First-principles data

Compound & Symmetry & Case & Method & Remark & Diffusion barrier in the (010) plane without zero-point correction [eV] & ZPE-corrected (010) in-plane migration barrier (ZPE from r2SCAN) [eV] \\
\hline
TiSi$_2$ (titanium disilicide) & Cmcm & migration of the S interstitial, via a kick-out step in which S replaces a lattice Si atom & RPBE on rescaled r2SCAN geometries & not checked against measurements; an unconverged hop may be higher & 0.78 & 0.75 \\